We ran r²SCAN on Mg on Zr's site in HfZrO4 (space group Cmmm) (remark: this charge state isn't settled) and found that its nearest-neighbour Mg–O distance, charge state +1 is 1.93 angstrom, its magnitude of the Mg displacement from its lattice site for defect charge +1 is 0.34 angstrom, its nearest-neighbour Mg–O distance, charge state -1 is 2.10 angstrom and its magnitude of the Mg displacement from its lattice site for defect charge -1 is 0.06 angstrom.